compound	symmetry	system	method	ionization potential [eV]
ordered Sn0.25Si0.25Ge0.5 (010) surface	Imm2	H-passivated thin film, t = 13.6 Å	r2SCAN+rVV10	4.24